Calculated properties

HSE06+D3 run on Mg2Al2S3Te2 (P-3m1), at 1.5 GPa finished: calculated E_g (direct) = 3.685 eV
r²SCAN+rVV10 run on LiSr2AsO (P4/mmm) finished: volume per atom = 21.0 A^3/atom